First-principles data

Mo(110) slab with a p(2×1) array of O adatoms in threefold-coordinated hollows (½ monolayer), surface Mo atom (bonded to O and 10 Mo, and to O of the adsorbate; 1.2 Å below the adsorbate-free surface's top heavy atom; one of 2 alike) beside intact adsorbed MoOCl4, areal coverage of 0.89 per square nanometer by r2SCAN ΔSCF on r2SCAN+rVV10 geometries (remark: its lab check passed, but had no case like this; partly dissociated, with a bond stretched by over 18%; at best metastable, as a reacted form is lower) => BE(Mo 3d5/2) relative to the Fermi edge with single-line experimental calibration 228.18 eV, Mo 3d5/2 relative binding energy (substrate line set to zero) 0.28 eV, initial-state part of BE(Mo 3d5/2) − BE(substrate Mo 3d5/2) 0.39 eV, final-state contribution to the Mo 3d5/2 core-level shift relative to the substrate peak -0.11 eV